Simulation summary

Q: What does MEAM (force field) give for PtNi8 (I4/mmm)?
A: The C44 is 131.6 GPa, the VRH Poisson's ratio is 0.310, the polycrystalline longitudinal elastic wave velocity vl is 5.348 km/s, the aggregate shear-wave velocity VS is 2.807 km/s and the θD^el is 415.4 K.

Q: What does DFT-PBEsol give for the point defect Cd_Zn in ZnTiNb₂O₈ (No. 3) (substitution level 1/4)?
A: The computed largest energy gap near the Fermi level is 2.584 eV and the computed energy gap between occupied and unoccupied states is 2.584 eV.

Task: estimate the DFT (r2SCAN) result for O substituting for C (site 3 of 8) in 24R-SiC (R3m) (3.12% O).
Answer: M_tot per cell 0.000 Bohr magnetons and maximum spin magnetic moment on a single atom 0.000 Bohr magnetons

Q: What does DFT (r2SCAN) give for the neutral point defect Yb_Pt in half-Heusler YbPtSb (supercell of 24 atoms) (remark: doubtful)?
A: The density of electronic states g(E) within roughly 0.4 eV on either side of the Fermi level is 5.340 states/eV per atom.

Task: estimate the HISS result for a Co₂AgCu(100) slab (No. 139) (7.1 Å thick layer).
Answer: density of electronic states g(E) within roughly 0.2 eV on either side of the Fermi level 0.295 states/eV per atom and spin polarisation of the electronic states near the Fermi level -15.96 %

Task: estimate the DFT (r2SCAN) result for the point defect Ti_V in C15 TaV₂ (No. 227) (substitution level 1/16).
Answer: density of electronic states g(E) within roughly 0.4 eV on either side of the Fermi level 1.374 states/eV per atom

Task: estimate the DFT-PBEsol result for La3SeO3 (R-3).
Answer: volume per atom 21 Å3/atom

Q: What does BEEF-vdW give for CoAg3Cu2 (P3m1)?
A: The density of electronic states g(E) within roughly 0.2 eV on either side of the Fermi level is 0.526 states/eV per atom, the spin polarisation of the electronic states near the Fermi level is -46.61 % and the maximum spin magnetic moment on a single atom is 1.745 Bohr magnetons.